DFT results

- (100) Ni<sub>2</sub>CoW surface [I4/mmm, no. 139], 7.0 Å film: HSE03 (remark: doubtful: it includes the strain energy of another functional's geometry) surface energy 3.0 J/m²
- AuPdPt<sub>4</sub> [P4/mmm, no. 123]: DFT-PBEsol formation energy 0.0 eV per atom
- HgCd<sub>2</sub>MgS<sub>4</sub> [P3m1, no. 156], neutral S on the Hg site, 32-atom cell: TM calculated widest gap near the Fermi level 0.990 eV, calculated gap between filled and empty levels 0.990 eV
- TiTa<sub>2</sub>HfSe<sub>8</sub> [Cm, no. 8], 2D slab, 2 layers: HSE06+D3(BJ) calculated band gap 0.0 eV